Computed values

r2SCAN+rVV10 predicts that a surface Ir atom (bonded to O and 9 Ir, and to Cl of the adsorbate; 1.2 Å below the adsorbate-free surface's top heavy atom; one of 3 alike) beside reacted ClF3 (split into Cl (on Ir) and 3 × F (on Ir)) on Ir(111), with a quarter layer of O in fcc hollows (2×2) (coverage 0.98 per nm²) (remark: other products may be lower) has a length of the Ir–O bond of 2.04 Å, a minimum bond distance r_min(Ir–Ir) of 2.63 Å, a maximum bond distance r_max(Ir–Ir) of 2.83 Å and an Ir–Cl bond length to the adsorbate of 2.50 Å.